First-principles data

r2SCAN on r2SCAN+rVV10 geometries run on adsorbate-free Ir(111), surface Ir atom (bonded to 9 Ir, and to W of the adsorbate; level with the adsorbate-free surface's top heavy atom; one of 3 alike) beside the adsorbed product of the step W(CO)5* → W(CO)4* + CO* (earlier: W(CO)6 dissociates at its bond to CO), adsorbed at a surface density of 0.98 × 10¹⁴ per cm² (remark: the product may have lower forms) finished: net Bader charge of the iridium atom in the ground state = -0.20 e, Bader charge of Ir with the core hole (hole charge included) = -0.35 e, range of initial-state Ir 4f7/2 core-level shifts among like atoms (max − min) = 0.15 eV